With rev-vdW-DF2, we obtain for CH3O adsorbed on Ir(111) precovered with 2.9 PF3 per nm² (1.03 nm² cell) (remark: this method missed its lab check on clean surfaces) a formation energy taking CH4(g), H2O(g) and H2(g) as reference states of 1.11 eV and a change in adsorbate binding energy from the clean surface (positive = weakened, negative = strengthened) of -0.01 eV.
With rev-vdW-DF2, we obtain for CH3CCHC(CH3)O adsorbed on Al-terminated NiAl(100) (remark: this method missed its lab check) a formation energy taking CH4(g), H2O(g) and H2(g) as reference states of 2.57 eV.
Calculations on a silicon vacancy near the interface between SiO2 and Si0.75Ge0.25(001) strained to the Si lattice (2.2 Å into the Si0.75Ge0.25 from interface 1, at a site bonded to 1 Ge + 3 Si, Fermi level at the VBM of Si0.75Ge0.25, against Si) with HSE06 hybrid DFT (remark: one site in one model; not checked against measurements) yield an E_f (q = -2) of 3.71 eV.
With RPBE//rev-vdW-DF2, we obtain for CH2OH adsorbed on Rh(111) precovered with 1.9 acac per nm² (1.57 nm² cell, acac: acetylacetonate) (remark: the same calculation in rev-vdW-DF2 missed its lab check on clean surfaces) a formation energy taking CH4(g), H2O(g) and H2(g) as reference states of 1.92 eV.
With HSE06 (relaxed in HSE06), we obtain for interstitial O in amorphous In-Zn oxide (In:Zn = 1:3) (at a site where it rests at charge 0 as a peroxide ion, with O bonded to Zn at 1.94 Å, Zn at 2.08 Å, Zn at 2.15 Å, and O bonded to Zn at 1.99 Å, Zn at 2.14 Å, Zn at 2.29 Å, Fermi level at the conduction band minimum, against ½O2) (remark: a learned potential made the glass; not checked against measurements, and a related check on crystals missed; one site in one model; includes a lasting rearrangement of the glass; a lower form of another sort isn't counted) an E_f (q = -1) of 0.94 eV.
With r2SCAN+rVV10//rev-vdW-DF2, we obtain for HCOO adsorbed on Mo(321) precovered with 7.2 Cl per nm² (1.11 nm² cell) (remark: the same calculation in rev-vdW-DF2 missed its lab check on clean surfaces) a formation energy taking H2O(g), CH4(g) and H2(g) as reference states of 0.80 eV and a change in adsorbate binding energy from the clean surface (positive = weakened, negative = strengthened) of 1.19 eV.
Calculations on oxygen vacancy in amorphous SnO2 (mean over 3 sites with 2 Sn around the O site, Fermi level at the conduction band minimum, against ½O2) with HSE06 hybrid DFT (remark: a learned potential made the glass; not checked against measurements; some of its traps are shallow in r2SCAN, and may ionise in a larger cell; at some sites another trap is over 1 eV lower) yield an E_f (q = 0) of 2.07 eV.
Calculations on amorphous indium gallium oxide (3:1 In:Ga) with one O replaced by F (at an O site originally bonded to Ga at 1.82 Å, In at 2.23 Å, In at 2.24 Å, Fermi level at the conduction band minimum, against ½F2 and ½O2) with HSE06 (relaxed in HSE06) (remark: a learned potential made the glass; not checked against measurements; one site in one model) yield an E_f (q = +1) of -1.24 eV.
With r2SCAN+rVV10//rev-vdW-DF2, we obtain for CH2CCHC(CH)O adsorbed on Al/Ru-terminated RuAl(110) (remark: the same calculation in rev-vdW-DF2 missed its lab check; the slab's lower magnetic state isn't used) a formation energy taking CH4(g), H2O(g) and H2(g) as reference states of 5.74 eV.
Calculations on an O vacancy near the interface of SiO2 on strain-relaxed Si0.5Ge0.5(001) (3.1 Å into the amorphous SiO2 from interface 1, at a site bonded to 2 Si, Fermi level at the VBM of Si0.5Ge0.5, against O2 molecules) with HISS (remark: one site in one model; not converged with the cell's size; not checked against measurements) yield an E_f (q = +2) of 9.07 eV.
Calculations on NH2 adsorbate on RuSi(110) in the CsCl structure, terminated by both Ru and Si, carrying 6.2 preadsorbed N per nm² (0.97 nm² cell) with r2SCAN+rVV10//rev-vdW-DF2 (remark: the same calculation in rev-vdW-DF2 missed its lab check on clean surfaces; the surface itself rearranges; an adsorbed state may be short-lived) yield an energy of formation from NH3(g) and H2(g) of -0.65 eV and a change in adsorbate binding energy from the clean surface (positive = weakened, negative = strengthened) of -0.32 eV.
With HSE06 hybrid DFT, we obtain for interstitial Cl in amorphous In-Ga-Zn oxide (In:Ga:Zn = 2:3:1) (at a site where it rests at charge -1 as a chloride ion, with Cl bonded to In at 2.57 Å, In at 2.65 Å, In at 2.76 Å, Fermi level at the conduction band minimum, against ½Cl2) (remark: a learned potential made the glass; not checked against measurements; one site in one model) an E_f (q = -1) of -0.85 eV.
Calculations on CH2OH on CO-precovered Ru(0001) (5.9 CO/nm²) (1.02 nm² cell) with optB88-vdW//rev-vdW-DF2 (remark: the same calculation in rev-vdW-DF2 missed its lab check on clean surfaces) yield a formation energy taking CH4(g), H2O(g) and H2(g) as reference states of 0.70 eV and a change in adsorbate binding energy from the clean surface (positive = weakened, negative = strengthened) of -0.12 eV.
Calculations on SiH2I adsorbed on Si-terminated IrSi(011) (axes b < a < c) precovered with 19.1 Ir per nm² (1.57 nm² cell) with r2SCAN+rVV10//rev-vdW-DF2 (remark: the same calculation in rev-vdW-DF2 missed its lab check on clean surfaces; the surface itself rearranges; an adsorbed state may be short-lived) yield a formation energy taking SiH4(g), HI(g) and H2(g) as reference states of -3.14 eV.
With HISS, we obtain for interstitial H near the interface of amorphous SiO2 on β-Ga2O3(-201) (1.6 Å into the amorphous SiO2 from interface 2, bonded to 1 O at charge +1, bonded to 1 Ga at charge -1, Fermi level at the VBM of β-Ga2O3, against H2 molecules) (remark: one site in one model; not checked against measurements) an E_f (q = -1) of 4.70 eV.
Calculations on F_O in amorphous In-Ga-Zn-O (In:Ga:Zn = 1:1:4) (at an O site originally bonded to Ga at 1.82 Å, Zn at 1.90 Å, Zn at 1.94 Å, Fermi level at the conduction band minimum, against ½F2 and ½O2) with HISS (remark: a learned potential made the glass; not checked against measurements; one site in one model) yield an E_f (q = +1) of -0.19 eV.